crystal	symmetry	theory	result
Ta4Nb3	P6/mmm	PBEsol	V/N 18 Å³/atom
Y₅Ta₂O₁₂	C2/m, #12	PBEsol	bulk modulus B 164 GPa